Calculated properties

Task: estimate the r2SCAN meta-GGA result for Pt3Tl2 in P63/mmc.
Answer: closest Pt–Tl contact distance 2.81 angstrom

Task: estimate the r2SCAN meta-GGA result for Au2GeBi in Pmmn.
Answer: closest Au–Ge contact distance 2.67 angstrom and closest Au–Bi contact distance 3.00 angstrom

Task: estimate the r2SCAN+rVV10 result for HgGeSe in Pmn21.
Answer: average volume per atom 26.3 Å^3/atom

Task: estimate the r2SCAN meta-GGA result for Yb3Cu4Ge4 in Immm.
Answer: n(Yb 5d) per atom summed over filled states 2.1, occupied Yb 5d band centre relative to E_F -3.62 eV, n(Yb 4f) per atom summed over filled states 13.6, occupied Yb 4f band centre relative to E_F -0.75 eV, n(Cu 3d) per atom summed over filled states 9.7 and occupied Cu 3d band centre relative to E_F -3.14 eV

Task: estimate the r2SCAN meta-GGA result for Ag3In2SbSe6 in P-3m1.
Answer: mean Bader atomic volume of silver 19.4 Å^3, mean Bader atomic volume of indium 17.3 Å^3, mean Bader atomic volume of antimony 21.9 Å^3 and mean Bader atomic volume of selenium 26.7 Å^3

Task: estimate the r2SCAN meta-GGA result for La2IrSi3 in Fmmm.
Answer: n(Si 3p) per atom summed over filled states 2.9 and occupied Si 3p band centre relative to E_F -3.18 eV

Q: What does r2SCAN meta-GGA give for PbCdZnF6 in P-31c?
A: The m_h* (ab plane) is 1.5 m_0 and the hole mass parallel to the c-axis is 1.1 m_0.

Task: estimate the r2SCAN+rVV10 result for Cs4ZnP2 in R-3m.
Answer: main component V_zz of the EFG tensor at Zn -17.3 ×10²¹ V/m², zinc electric field gradient (EFG) asymmetry parameter 0.00, size of the Zn NMR quadrupolar coupling C_Q 51.0 MHz, highest-frequency Zn NQR line 15.3 MHz, main component V_zz of the EFG tensor at P 1.71 ×10²¹ V/m² and phosphorus electric field gradient (EFG) asymmetry parameter 0.00

Q: What does r2SCAN meta-GGA give for Ba3IrZn2 in Pnma?
A: The worst-axis resistivity scaling figure of merit ρ_0 × λ is 52.3 ×10⁻¹⁶ Ω m².

Task: estimate the r2SCAN+rVV10 result for Sr6Sn2NSe in Fm-3m.
Answer: n(Se 4p) per atom summed over filled states 5.4 and occupied Se 4p band centre relative to E_F -3.33 eV

Q: What does r2SCAN+rVV10 give for Y4BiAsTe2 in P2/m?
A: The G is 40.8 GPa, the elastic modulus (E) is 102 GPa, the Poisson coefficient is 0.25, the D_calc is 6.54 g/cc, the inverse volume compressibility is 68.0 GPa and the Ranganathan–Ostoja-Starzewski anisotropy index is 1.2.

Q: What does r2SCAN meta-GGA give for Zr6CoSb2 in P-62m?
A: The n(Sb 5p) per atom summed over filled states is 3.6 and the occupied Sb 5p band centre relative to E_F is -3.58 eV.

Task: estimate the r2SCAN meta-GGA result for Y2Pd3 in Immm.
Answer: average net Bader charge per Y atom 1.72 e and average net Bader charge per Pd atom -1.14 e

Q: What does r2SCAN meta-GGA give for HfTiCu2Si4 in P4mm?
A: The n(Hf 5d) per atom summed over filled states is 3.4, the occupied Hf 5d band centre relative to E_F is -2.61 eV, the n(Ti 3d) per atom summed over filled states is 3.2, the occupied Ti 3d band centre relative to E_F is -1.90 eV, the n(Cu 3d) per atom summed over filled states is 9.7 and the occupied Cu 3d band centre relative to E_F is -3.71 eV.

Q: What does r2SCAN meta-GGA give for La2Pd3Sn5 in Ibam?
A: The main component V_zz of the EFG tensor at La is -2.72 ×10²¹ V/m², the lanthanum electric field gradient (EFG) asymmetry parameter is 0.37, the size of the La NMR quadrupolar coupling C_Q is 13.5 MHz and the highest-frequency La NQR line is 2.86 MHz.

Task: estimate the r2SCAN meta-GGA result for NaLiSc2F8 in Cmmm.
Answer: electron band mass 6.00 m_0